Computed values

Crystal & System & Theory & Remark & Molar sublimation entropy Δ_subS_m(298 K, 1 bar) [J/(mol K)] \\
\hline
solid Re(C6H5O)(CO)3 (C6H5O has SMILES [O-]C=C1C=CC=C1) & molecular crystal, space group P21/c, Z = 4 in the primitive cell & rev-vdW-DF2 & this method missed its lab check on differences between like compounds; probably too high, as the crystal has no thermal expansion or disorder & 221 \\
solid Fe(C10H14O2)(CO)3 (C10H14O2 has SMILES CCCC(=O)OC1=CC=CCC1) & molecular crystal, space group P21/c, 4 formula units per primitive cell & rev-vdW-DF2 & this method missed its lab check on differences between like compounds; probably too high, as the crystal has no thermal expansion or disorder & 230 \\
solid Pd(C9H5F5NO)2 (C9H5F5NO has SMILES [O-]C(=Cc1ccccn1)C(F)(F)C(F)(F)F) & molecular crystal, space group P21/c, 2 formula units per primitive cell & rev-vdW-DF2 & this method missed its lab check on differences between like compounds; probably too high, as the crystal has no thermal expansion or disorder & 267 \\
solid Cr(C4H7)(C5H5)(CO)2 (C4H7 has SMILES C=C([CH2-])C) & molecular crystal, space group P21/c, Z = 4 in the primitive cell & rev-vdW-DF2 & this method missed its lab check on differences between like compounds; probably too high, as the crystal has no thermal expansion or disorder & 208 \\
sublimation Zn4(C5H9O)4(Et)4(s) → Zn4(C5H9O)4(Et)4(g) (C5H9O has SMILES [O-]CC1CCC1) & molecular crystal, space group I41/a, Z = 2 in the primitive cell & rev-vdW-DF2 & this method missed its lab check on differences between like compounds; probably too high, as the crystal has no thermal expansion or disorder & 327 \\
solid Cr(C7H8)(C7H5N) (C7H8 has SMILES Cc1ccccc1, C7H5N has SMILES N#Cc1ccccc1) & Pbca molecular crystal, 8 f.u. per primitive cell & rev-vdW-DF2 & this method missed its lab check on differences between like compounds; probably too high, as the crystal has no thermal expansion or disorder & 205 \\
solid Hf(C8H16NO)4 (C8H16NO has SMILES CC(C)N=C([O-])C(C)(C)C) & molecular crystal, space group Cc, 2 formula units per primitive cell, hypothetical packing copied from the Zr analogue & rev-vdW-DF2 & this method missed its lab check on differences between like compounds; probably too high, as the crystal has no thermal expansion or disorder & 251 \\